{"compound": "substitutional Se on the Ge site at the GaAs/Ge(001) interface", "system": "1.55×10¹⁴ cm⁻²", "method": "DFT-HSE06", "total energy with the impurity replacing Ge in the interior of Ge minus that with it at the main interface site [eV]": 0.50, "relative energy (Ge site in the 2nd Ge atomic layer vs. main interface site) [eV]": 0.00}
{"compound": "GaAs/Ge(001) interface containing Li interstitials", "system": "1.55×10¹⁴ cm⁻²", "method": "DFT-HSE06", "energy difference, interstitial in the Ge interior minus principal interface site [eV]": 0.11, "E(interstitial at interface) − E(main interface site) [eV]": 0.00, "interstitial site energy in the bulk-like region of GaAs, referenced to the main interfacial site [eV]": 0.27}